FeThAsN (P4/nmm); BEEF-vdW; ΔH_f: -1.1 eV per atom
Co₉NbTa₂ (R-3m); r2SCAN; ΔH_f: -0.1 eV per atom
MgNi3 (Pm-3m); r2SCAN+rVV10; ΔH_f: 0.0 eV per atom
Ba₂O₅Se (P2₁/c); r2SCAN+rVV10; ΔH_f: -2.1 eV per atom
Pt₂Pd₂Fe (I4/mmm); r2SCAN; ΔH_f: -0.2 eV per atom
Au₂Sr (Imma); LDA; ΔH_f: -0.7 eV per atom
PdTm₂Ge (P2₁/m); r2SCAN; ΔH_f: -1.0 eV per atom
RuCeAsN (P4/nmm); r2SCAN; ΔH_f: -1.2 eV per atom
Sr4Sn11MoO16 (P1); r2SCAN; ΔH_f: -1.7 eV per atom
Pb₂Hf₆Si (P-62m); r2SCAN; ΔH_f: -0.4 eV per atom
Sc₄GeS₃ (C2/m); r2SCAN+rVV10; ΔH_f: -1.9 eV per atom
Al₂Co₅Tc (I4/mmm); r2SCAN; ΔH_f: -0.2 eV per atom